Calculated properties

Within WC, the Ga_{Si} defect in ordered Si₀.₅Ge₀.₅ [R3̄m, rhombohedral] (1 out of 14) (remark: doubtful: it includes the strain energy of another functional's geometry) is found to have an energy of substitution of 0.4 eV. Within SevenNet-l3i5 (machine-learned potential), the Bi_{Ti} defect in ordered Ba₀.₅Sr₀.₅Ti₀.₅Zr₀.₅O₃ [F4̄3m, cubic] (1 out of 4) is found to have an energy of substitution of 7.3 eV. Within LAK, S substituting for N (4-fold site) in AlBN2 [Cm] (1 in 16) (remark: doubtful: it includes the strain energy of another functional's geometry) is found to have an energy of substitution of 5.5 eV. The Al_{Mg} defect (3-fold site) in Mg₂AsI [P3m1, trigonal] (-0.75% biaxial strain in the (0001) plane (indexed on the ordered cell), 1 in 18) was studied in vdW-DF-cx (remark: doubtful: it includes the strain energy of another functional's geometry), where its energy of substitution equals 1.0 eV.